DFT results

r²SCAN+rVV10 with spin–orbit coupling run on substitutional NH at the Se site in a freestanding InSe monolayer (remark: such values missed their lab check) finished: transition level above valence band (+1/0) = -1.00 eV, transition level below conduction band (+1/0) = 3.05 eV, transition level relative to the vacuum level (+1/0) = -7.24 eV
HSE06 hybrid DFT run on β-Si3N4, Rh interstitial (Rh_{i}), M_tot = 1 μ_B at q = -2, M_tot = 0 μ_B at q = -3 (remark: one charge is never the lowest (negative U); the same atoms are lower as another defect) finished: transition level above valence band (-2/-3) = 4.36 eV, transition level below conduction band (-2/-3) = 1.41 eV
r²SCAN with HSE06 band edges run on rhombohedral BaTiO3, As substituting for O (As_{O}) (remark: the host's gap is unsure; this method missed its lab check) finished: transition level above valence band (+3/0) = 2.52 eV, transition level below conduction band (+3/0) = 1.44 eV, transition level above valence band (0/-1) = 2.72 eV, transition level below conduction band (0/-1) = 1.24 eV
r²SCAN with HSE06 band edges run on sinoite (Si2ON2), Ru substituting for Si (Ru_{Si}) (remark: less sure for a partly filled d or f shell; a charge may not be stable; an unsure finite-size correction; the carriers may be the host's own; the host's gap may be too narrow) finished: transition level above valence band (-3/-4) = 6.36 eV, transition level below conduction band (-3/-4) = 0.25 eV
HSE06 hybrid DFT run on diamond cubic Si (Fd-3m), S on Si's site next to Sn on Si's site, net spin 1 μB at charge +1 and 0 μB at charge 0 finished: transition level above valence band (+1/0) = 0.96 eV, transition level below conduction band (+1/0) = 0.18 eV
r2SCAN meta-GGA run on 3C-SiC (F-43m), Mg on Si's site, in its lowest form at each charge (remark: not checked against measurements) finished: transition level above valence band (-1/-2) = 0.97 eV, pressure coefficient of the transition level's height above the valence band (-1/-2) = 2 meV/GPa, pressure coefficient of the transition level's depth below the conduction band (-1/-2) = -5 meV/GPa
r²SCAN with HSE06 band edges run on Dy2O3 (Ia-3, #206), Si interstitial (Si_{i}) (remark: a lower state may be missing; an unsure finite-size correction; the host's gap may be too narrow; 4f levels left out) finished: transition level above valence band (+4/+2) = 3.37 eV, transition level below conduction band (+4/+2) = 2.08 eV
r2SCAN meta-GGA run on added Cu atom in a-SrTiO3, mean of per-cell minimum-energy sites (remark: not checked against measurements; a learned potential made the glass) finished: transition level above valence band (+2/+1) = 1.46 eV
r2SCAN meta-GGA run on theta-Al2O3 (C2/m, #12), Mg substituting for Al neighboring the H interstitial (Mg_{Al}–H_{i}), minimum-energy configuration at every charge state (remark: the pair may not be bound; not checked against measurements) finished: transition level above valence band (0/-2) = 4.08 eV, pressure coefficient of the transition level's height above the valence band (0/-2) = 15 meV/GPa, pressure coefficient of the transition level's depth below the conduction band (0/-2) = 30 meV/GPa
G0W0@r²SCAN + r²SCAN relaxation energies run on ordered PbZr0.5Ti0.5O3 (R3m, #160), P interstitial (P_{i}) (remark: a lower state may be missing; an unsure finite-size correction; the host's gap is unsure; not converged with the cell's size; not checked against measurements) finished: transition level above valence band (+5/+3) = 2.12 eV
r²SCAN with HSE06 band edges run on ordered Ge0.25Si0.75 (P-4m2, #115), Pd substituting for Ge (Pd_{Ge}), atomically ordered alloy (remark: less sure for a partly filled d or f shell; a charge may not be stable; this method missed its lab check) finished: transition level above valence band (0/-1) = 0.88 eV, transition level below conduction band (0/-1) = 0.05 eV
r²SCAN with HSE06 band edges run on CuAu-ordered GaAlAs2 (P-4m2), Pt on Ga's site, an ordered alloy (remark: spin-orbit coupling matters here, and is left out; less sure for a partly filled d or f shell; a charge may not be stable) finished: transition level above valence band (+2/+1) = 0.05 eV, transition level below conduction band (+2/+1) = 1.80 eV
r²SCAN+rVV10 with spin–orbit coupling run on N_Se–V_Se complex with the vacancy across the layer in free-standing monolayer 2H-MoSe2 (remark: such values missed their lab check) finished: transition level above valence band (+1/0) = 0.33 eV, transition level below conduction band (+1/0) = 1.13 eV, transition level relative to the vacuum level (+1/0) = -5.15 eV, transition level above valence band (0/-1) = 1.14 eV, transition level below conduction band (0/-1) = 0.32 eV, transition level relative to the vacuum level (0/-1) = -4.34 eV
DD-r²SCAN run on CaF2 (Fm-3m), vacancy of Ca next to a vacancy of F, in its lowest form at each charge (remark: not checked against measurements) finished: transition level above valence band (0/-1) = 3.58 eV, pressure coefficient of the transition level's height above the valence band (0/-1) = 26 meV/GPa, pressure coefficient of the transition level's depth below the conduction band (0/-1) = 45 meV/GPa
rev-vdW-DF2 run on substitutional vanadium at the Zr site in free-standing monolayer 1T-ZrSe2 (remark: a shallow level, mostly set by the cell's size; depends on the cell's size; such values missed their lab check) finished: transition level above valence band (0/-1) = 0.27 eV, transition level below conduction band (0/-1) = 0.19 eV, transition level relative to the vacuum level (0/-1) = -5.49 eV
HSE06 hybrid DFT run on ordered Sc0.125Al0.875N (Cm, #8), Ag substituting for Sc (Ag_{Sc}), atomically ordered alloy (remark: less sure for a partly filled d or f shell; the host's gap may be too narrow) finished: transition level above valence band (+1/0) = 1.30 eV, transition level below conduction band (+1/0) = 4.07 eV, transition level above valence band (0/-1) = 1.96 eV, transition level below conduction band (0/-1) = 3.42 eV, transition level above valence band (-1/-2) = 2.61 eV, transition level below conduction band (-1/-2) = 2.76 eV
rev-vdW-DF2 run on Au on S's site in free-standing monolayer 2H-WS2 (remark: such values missed their lab check) finished: transition level above valence band (+1/0) = 0.74 eV, transition level below conduction band (+1/0) = 1.12 eV, transition level relative to the vacuum level (+1/0) = -5.19 eV, transition level above valence band (0/-1) = 1.80 eV, transition level below conduction band (0/-1) = 0.06 eV, transition level relative to the vacuum level (0/-1) = -4.13 eV
HSE06 hybrid DFT run on Ge on Mo's site in free-standing monolayer 2H-MoS2 (remark: such values missed their lab check) finished: transition level above valence band (+1/0) = 0.31 eV, transition level below conduction band (+1/0) = 1.91 eV, transition level relative to the vacuum level (+1/0) = -6.06 eV, transition level above valence band (0/-1) = 1.15 eV, transition level below conduction band (0/-1) = 1.07 eV, transition level relative to the vacuum level (0/-1) = -5.22 eV
G0W0@r²SCAN + r²SCAN+rVV10 relaxation energies run on h-BN (P63/mmc), interstitial Si (remark: a lower state may be missing; a charge may not be stable; an unsure finite-size correction; the host's gap may be too narrow; not converged with the cell's size; not checked against measurements) finished: transition level above valence band (-2/-3) = 6.12 eV
DD-r²SCAN run on HfO2 (Pca21, #29), C substituting for O neighboring Mg substituting for Hf (C_{O}–Mg_{Hf}), minimum-energy configuration at every charge state (remark: its two charges lie on unlike sites or axes; not checked against measurements) finished: transition level above valence band (+4/+2) = 2.73 eV, pressure coefficient of the transition level's height above the valence band (+4/+2) = -7 meV/GPa, pressure coefficient of the transition level's depth below the conduction band (+4/+2) = 18 meV/GPa
HISS run on wurtzite GaN (P63mc, #186), Hg substituting for Ga (Hg_{Ga}), M_tot = 2 μ_B at q = +1, M_tot = 1 μ_B at q = 0 (remark: this method missed its lab check) finished: transition level above valence band (+1/0) = 0.48 eV, transition level below conduction band (+1/0) = 3.58 eV
r²SCAN+rVV10 with HSE06 band edges + a polaron self-interaction correction run on AlSb (F-43m), Hf on Al's site (remark: spin-orbit coupling matters here, and is left out; less sure for a partly filled d or f shell; a charge may not be stable; this method missed its lab check) finished: transition level above valence band (+1/0) = 1.11 eV, transition level below conduction band (+1/0) = 0.65 eV
r²SCAN with HSE06 band edges run on orthorhombic PbZrO3, Y substituting for Pb (Y_{Pb}), at the 4h position with 8 O nearest neighbours, average bond length 2.73 Å (remark: less sure for a partly filled d or f shell; the host's gap is unsure; the carriers probably lie mostly on the host's atoms; the carriers may be the host's own; this method missed its lab check) finished: transition level above valence band (+1/-1) = 3.56 eV, transition level below conduction band (+1/-1) = 0.30 eV
rev-vdW-DF2 run on Ni substituting for Pt in free-standing monolayer 1T-PtS2 (remark: such values missed their lab check) finished: transition level above valence band (0/-1) = 1.75 eV, transition level below conduction band (0/-1) = 0.01 eV, transition level relative to the vacuum level (0/-1) = -4.81 eV, transition level above valence band (-1/-2) = 2.82 eV, transition level below conduction band (-1/-2) = -1.06 eV, transition level relative to the vacuum level (-1/-2) = -3.75 eV
r2SCAN meta-GGA run on InGaZnO4 (P2/m, #10), W substituting for In (W_{In}), cation-ordered structure, lowest-energy configuration for each charge state (remark: not checked against measurements) finished: transition level above valence band (+2/+1) = 1.79 eV, pressure coefficient of the transition level's height above the valence band (+2/+1) = -20 meV/GPa, pressure coefficient of the transition level's depth below the conduction band (+2/+1) = 39 meV/GPa
DD-RSH-CAM run on 1T-HfS2 (P-3m1, #164), As interstitial (As_{i}) (remark: a lower state may be missing; the guest may have taken a host atom's site; not converged with the cell's size; this method missed its lab check) finished: transition level above valence band (+3/+1) = 1.63 eV, transition level below conduction band (+3/+1) = 0.41 eV
r²SCAN with HSE06 band edges run on alpha-AlF3 (R-3c), W on Al's site (remark: spin-orbit coupling matters here, and is left out; less sure for a partly filled d or f shell; a charge may not be stable; the host's gap may be too narrow) finished: transition level above valence band (0/-1) = 9.75 eV, transition level below conduction band (0/-1) = 0.77 eV
r²SCAN+rVV10 with HSE06 band edges + a hydrogenic model with r²SCAN's band mass run on zincblende InP (F-43m, #216), C substituting for P (C_{P}) (remark: this method missed its lab check) finished: transition level above valence band (0/-1) = 0.04 eV, transition level below conduction band (0/-1) = 1.37 eV [lab value: InP (F-43m): defect level above the valence band 0.0413 eV (for C, acceptor)]
G0W0@r²SCAN + r²SCAN relaxation energies run on ordered In0.125Al0.875N (Cm, #8), Ru interstitial (Ru_{i}), atomically ordered alloy (remark: a lower state may be missing; less sure for a partly filled d or f shell; an unsure finite-size correction; the host's gap may be too narrow; not converged with the cell's size; not checked against measurements) finished: transition level above valence band (+3/+2) = 0.76 eV, transition level above valence band (+2/+1) = 3.40 eV
HSE06 on r²SCAN geometries run on an extra Al atom in amorphous HfO2, mean over cells' lowest sites (remark: not checked against measurements; a learned potential made the glass; charge or spin leaves the guest in some cells; a charge between them is left out, as it didn't stay on the guest) finished: transition level above valence band (+3/+1) = 4.16 eV
r²SCAN with HSE06 band edges run on C40 MoSi2, C substituting for Si (C_{Si}) (remark: an unsure finite-size correction; a charge may not be stable; this method missed its lab check) finished: transition level above valence band (-2/-4) = 0.40 eV, transition level below conduction band (-2/-4) = 0.14 eV
rev-vdW-DF2 run on C_Se defect in freestanding single-layer 2H-WSe2 at −2% biaxial strain (remark: such values missed their lab check) finished: transition level above valence band (0/-1) = 1.01 eV, transition level below conduction band (0/-1) = 0.54 eV, transition level relative to the vacuum level (0/-1) = -4.23 eV, transition level above valence band (-1/-2) = 2.03 eV, transition level below conduction band (-1/-2) = -0.48 eV, transition level relative to the vacuum level (-1/-2) = -3.21 eV